gaseous PFCl, name: chlorofluorophosphorus by ωB97X-D3(BJ) → zero-point energy 0.105 eV
a-HfO₂ with an OH site density of 6.7 sites/nm², reaction MoCl5 → MoCl4* + Cl* at a full inhibitor layer of ethanol (bound by EtOH + OH* → C2H5O* + H2O; 5.9 per nm²), less one molecule per cell,, 1.19 nm² supercell by rev-vdW-DF2//r2SCAN+rVV10 (remark: not checked against measurements; its electronic state is in doubt; one patch of a glass that a learned potential made) → energy barrier with respect to the adsorbed state 1.84 eV
amorphous In-Ga-Zn oxide (In:Ga:Zn = 5:1:6), Zn atom (bonded to 4 O; 2.23 Å from the defect) at an O vacancy (charge +2; the missing O was bonded to 2 In and 2 Zn; nearest metals In at 2.2 Å, Zn at 2.2 Å, Zn at 2.2 Å, In at 2.3 Å and Zn at 3.6 Å) by r2SCAN (remark: such values missed their lab check; a learned potential made the glass; includes a lasting rearrangement of the glass; the sign means little, as η is near 1) → nuclear quadrupole coupling constant C_Q of ⁶⁷Zn 17.1 MHz, asymmetry parameter η of the electric field gradient tensor 0.95
dissociation step Mo(NH₃)F₆(ad) → MoF₆(ad) + NH₃(ad) on β-Mo₂N(001) with mixed Mo/N termination by r2SCAN+rVV10//rev-vdW-DF2 (remark: the same calculation in rev-vdW-DF2 missed its lab check; may include the slab's own magnetism) → activation energy from the adsorbed reactant 1.13 eV
monoclinic (P21/c) HfO2 with Cd on 6.25% of the cation sites and compensating vacancies on 3.12% of the O sites, stress-free, one quasi-random Hf30Cd2O62 cell by HSE06 (remark: not checked against measurements) → mean high-frequency relative permittivity 4.20
interstitial O in amorphous InGaZnO4 of low density (5.24 g/cm³), at a site where it rests at charge 0 as a peroxide ion, with O bonded to Ga at 1.93 Å, Zn at 2.25 Å, In at 2.48 Å, and O bonded to Zn at 2.11 Å, In at 2.15 Å, Zn at 2.38 Å by r2SCAN (remark: a learned potential made the glass; not checked against measurements, and a related check on crystals missed; one site in one model) → (0/2-) CTL above the VBM 0.56 eV
RhAl(110) slab with Al/Rh termination and a CN adsorbate layer, surface cell area 1.01 nm² by rev-vdW-DF2 (remark: at best metastable in rev-vdW-DF2; lies above a mixture of thinner and denser layers in rev-vdW-DF2; may be far too high, as forms that rebuild the surface were set aside) → work function at an adsorbate density of 12.9 nm⁻² 8.63 eV, mean Bader charge per adsorbate at 12.9 per nm² -0.62 e
the gas-phase ion-pair formation e⁻ + GeCl2(OEt) → GeCl2⁻ + OEt⁺ (rearranged) + e⁻ by B2GP-PLYP-D3(BJ)//ωB97X-D3(BJ) (remark: not checked against measurements) → Eth (thermochemical, 0 K) 6.63 eV
dissociative attachment process e + HfH₃Cl → Cl⁻ + HfH₃ in the gas phase by PBE0-D3(BJ)//ωB97X-D3(BJ) (remark: not checked against measurements) → Eth (thermochemical, 0 K) 2.02 eV
a-Si₂N₂O with NH₂, OH and NH surface densities of 1.7, 3.4 and 3.4 nm⁻², reaction O-H* + Si3H8 → O-SiH(SiH3)2* + H2, 1.18 nm² supercell by r2SCAN+rVV10 (remark: its edge-sharing tetrahedra may be unusually reactive; one patch of a glass that a learned potential made; the slab has a lower form) → Si–O bond length of the newly formed bond in the product 1.65 Å
gaseous BMe2(NiPr2) by PBE0-D3(BJ) → electric dipole moment 1.33 D, ε_HOMO -6.82 eV, calculated HOMO–LUMO gap 6.60 eV, zero-point vibrational energy (ZPVE) 721.6 kJ mol⁻¹, molar entropy under standard conditions of pressure, 298 K 464 J/(mol K), harmonic wavenumber of the strongest infrared band 1361 cm^-1
Cu–La pair (neutral atoms, isolated), spin treatment: unrestricted, state: lowest found by scalar-relativistic r2SCAN → mean-square total spin ⟨S²⟩ at a distance of 1.3 Å 2.03, mean-square total spin ⟨S²⟩ at a distance of 1.4 Å 2.02, mean-square total spin ⟨S²⟩ at a distance of 1.5 Å 2.02, mean-square total spin ⟨S²⟩ at a distance of 1.6 Å 2.02, mean-square total spin ⟨S²⟩ at a distance of 1.8 Å 2.03, mean-square total spin ⟨S²⟩ at a distance of 2 Å 2.04
gaseous TaI, name: tantalum monoiodide by PBE0-D3(BJ)//ωB97X-D3(BJ) (remark: a ground state's spin is unsure) → electronic energy difference (triplet minus quintet) 0.29 eV
SiMe3Cl adsorbed on bare cubic TaN(100), distorted, adsorbed without dissociation, 0.65/nm² by RPA@PBEsol//r2SCAN+rVV10 (remark: not checked against measurements; the thin slab distorts; the surface is metastable, as it has a lower form; at best metastable, as a reacted form is lower in r2SCAN+rVV10) → E_ads (negative for stable adsorption) -0.59 eV
α-cristobalite SiO₂(101) slab bearing 4.9 single silanols (≡Si-OH) per square nanometer of surface, band of the Si-O stretch of OH bonded to Si (mixed with the motion of the slab's own bonds; the lower in wavenumber of 2 such; one mode per cell) at the reacting site after the step O-H* + Mo(NtBu)2(NMe2)2 → O-Mo(NtBu)2(NMe2)* + HNMe2, cell area 1.6 nm² by rev-vdW-DF2 (remark: the product may have lower forms) → average bond length for the stretching mode 1.646 Å
gaseous Hf(OEt), name: ethoxohafnium by ωB97M-V without VV10//ωB97X-D3(BJ) (remark: not checked against measurements) → α_iso (static, electronic) 18.1 Å³
gaseous GeH2Ph, name: dihydrido(phenyl)germanium by ωB97X-D3(BJ) → Hirshfeld charge of the germanium atom 0.20 e, stockholder (Hirshfeld) charge on each H atom attached solely to the central Ge -0.06 e, Hirshfeld charge on the phenyl ligand -0.08 e, Hirshfeld spin population ρ_spin(Ge) 0.77, Hirshfeld spin on each terminal H bound directly to the central Ge 0.05, Hirshfeld spin population on the phenyl ligand 0.13
amorphous ternary oxide containing indium and gallium in a mole ratio of 1 to 1, In atom (bonded to 5 O; 3.35 Å from the defect) at interstitial H (charge +1; as a hydroxyl; nearest metals In at 2.7 Å, In at 2.7 Å, In at 2.9 Å, Ga at 2.9 Å and In at 3.0 Å) by r2SCAN (remark: not checked against measurements; a learned potential made the glass; without the cell's charged background, about 0.2 eV higher per unit of positive charge; with the core hole its sign may differ) → initial-state In 1s core-level shift (CLS) from the mean In binding energy in the defect-free film -0.13 eV, In 1s binding energy shift without final-state effects, relative to the same atom in the absence of the defect -0.04 eV
RP-structured Sr₃Ti₂O₇, (001) film at -2% biaxial strain, space group Ccce by HSE06 on r2SCAN+rVV10 geometries (remark: not checked against measurements) → calculated VBM–CBM gap 3.65 eV
Na–Se pair (neutral atoms, isolated), lowest electronic state found, relative to the separated-atom limit by scalar-relativistic PBE0 (remark: not checked against measurements) → pair potential V(r) at r = 0.5 Å 762.3 eV, pair potential V(r) at r = 0.6 Å 447.8 eV, pair potential V(r) at r = 0.7 Å 264.4 eV, pair potential V(r) at r = 0.8 Å 156.5 eV, pair potential V(r) at r = 0.9 Å 95.39 eV, pair potential V(r) at r = 1 Å 60.33 eV
amorphous In-Ga-Zn oxide (In:Ga:Zn = 1:3:2), In atom (neighbours O at 2.07, 2.15, 2.21, 2.23 and 2.24 Å; nearest metal Zn at 3.16 Å; 5.44 Å from the defect) at an O vacancy (charge +1; the missing O was bonded to 1 In, 1 Ga and 1 Zn; nearest metals In at 2.3 Å, Zn at 2.3 Å, Ga at 2.6 Å, Zn at 3.2 Å and Ga at 3.6 Å) by HSE06 on r2SCAN geometries (remark: not checked against measurements; a learned potential made the glass; it may ionize in a larger cell; this method's Ga and In couplings were 30 to 70% too small in two measured radicals; the isotropic part lacks core polarization; this form is never the stable one in HSE06) → isotropic hyperfine parameter a for In-115 87.0 MHz, smallest-magnitude principal value of the ¹¹⁵In hyperfine tensor 86.0 MHz, ¹¹⁵In hyperfine coupling tensor principal component (intermediate in magnitude) 86.0 MHz, A_max(¹¹⁵In) (hyperfine principal value of largest magnitude) 88.0 MHz
gas-phase reaction W(NtBu)2(NMe2)2 → W(NtBu)2(NMe2) + NMe2 by a collision-limit estimate on PBE0-D3(BJ) (remark: not checked against measurements) → log₁₀ of the upper-bound high-pressure-limit rate coefficient in s⁻¹ at 200 °C -17.7, log₁₀ of the upper-bound high-pressure-limit rate coefficient in s⁻¹ at 300 °C -11.1, log₁₀ of the upper-bound high-pressure-limit rate coefficient in s⁻¹ at 400 °C -6.4
H-capped silicon (100)-(2×1) surface, one H on each atom of the dimers, reaction MoCl5 → MoCl4* + Cl* (opening one of the surface's Si-Si bonds), 1.18 nm² supercell by r2SCAN+rVV10 (remark: not checked against measurements) → reaction energy to the adsorbed products, relative to the separated reactants -0.68 eV
the reaction Ni(iPr-amd)2* → Ni(CH3CH(CH3)NC(CH2)NCH(CH3)CH3)(iPr-amd)* + H* on Ni/Si-terminated NiSi(111) precovered with 2.6 H per nm², 1.54 nm² cell, iPr-amd: N,N'-diisopropylacetamidinate by r2SCAN+rVV10//rev-vdW-DF2 (remark: the same calculation in rev-vdW-DF2 missed its lab check on clean surfaces' barriers; the layer rearranges into a higher form than its reference, and a lower one may exist) → ETS relative to the gas-phase reactant -2.04 eV
slab model of the orthorhombic Pca21 Hf₀.₅Zr₀.₅O₂ (001) surface (free-standing, 3 cation layers), 1 × (F⁻ adsorbate on the positive side, substitutional F at an O site on the negative side) per 26 Å² cell, Hf and Zr occupying alternate planes, polar along c by r2SCAN+rVV10 (remark: not checked against measurements) → mid-film polar off-centering as a proportion of bulk, measured along the bulk off-centering direction 114 %, magnitude of the in-plane cation off-centering relative to the anions at the slab center 0.034 Å, polar displacement of cations relative to anions at the film center, toward the positive surface 0.330 Å
the reaction SiClI3* → SiI3* + Cl* on Si/Ti-terminated C54-TiSi2(131) (axes a < b < c) by optB88-vdW//rev-vdW-DF2 (remark: the same calculation in rev-vdW-DF2 missed its lab check; it probably has a faster way to split; only an estimate, as no saddle converged; a reactant or product has no intact minimum) → ETS relative to the gas-phase reactant -2.60 eV
ZrO₂:Gd (Pca2₁, 6.25% cation-site substitution, 1.56% of O sites vacant for charge balance), ε_biax = -1%, (111) film, one Zr₃₀Gd₂O₆₃ SQS, monodomain, axes: 1 long, 3 along P (P = 0 in fluorite) by LDA (remark: not checked against measurements; the polar phase is strongly distorted) → C44 56 GPa, C55 67 GPa, C66 102 GPa
SiO2 on Si0.75Ge0.25(001) strained to Si, Si atom (bonded to 4 O at 1.61 to 1.62 Å; 5.9 Å into the amorphous SiO2 from the interface) in a stack by r2SCAN ΔSCF on HSE06 geometries (remark: atoms' shifts narrowly missed their lab check; one small model of the interface; the alloy is an ordered stand-in; the frozen core made Si's shifts 12% too large in test molecules; includes this model's interface dipole) → Si 2p chemical shift from the average binding energy in the bulk-like region of the Si₀.₇₅Ge₀.₂₅ 4.26 eV
zinc-blende AlP (space group F-43m), H on P's site, charge +2, H relaxed off the site, no free-carrier scattering by PBEsol (partly with r2SCAN force constants) + T-matrix and Boltzmann transport (remark: the same calculation in r2SCAN missed its lab check on dopants that give free carriers; the defect's scattering is probably a little low) → concentration of defects at which the phonon thermal conductivity at 300 K falls by 10% 3.9e+18 per cm³, concentration of defects at which the phonon thermal conductivity at 300 K falls by 50% 5.6e+19 per cm³
gas-phase reaction ZrH2 → ZrH + H by a collision-limit estimate on CCSD(T)//PBE0-D3(BJ) (remark: not checked against measurements; a ground state's spin is unsure; spin-orbit coupling is treated only roughly) → log₁₀ of the upper-bound high-pressure-limit rate coefficient in s⁻¹ at 200 °C -18.1, log₁₀ of the upper-bound high-pressure-limit rate coefficient in s⁻¹ at 300 °C -12.2, log₁₀ of the upper-bound high-pressure-limit rate coefficient in s⁻¹ at 400 °C -8.0
rutile (TiO₂), Al atom occupying a Ti lattice site, charge +1, spin 1, about Cs symmetry, nucleus: O with 3 Ti at 1.92 to 2.04 Å, 2.75 Å from the atom with the most spin, mean of 2 alike by r2SCAN on HSE06 geometries → ¹⁷O CQ -1.45 MHz, net spin within the atom's Voronoi cell 0.062 electrons
NH2NH adsorbed on Ru(0001) precovered with 1.9 chd per nm², 1.59 nm² cell, chd: 1,3-cyclohexadiene by rev-vdW-DF2 (remark: this method missed its lab check on clean surfaces; the clean surface's cell may differ in width) → change in E_ads with respect to the pristine surface (positive = less strongly bound) 0.34 eV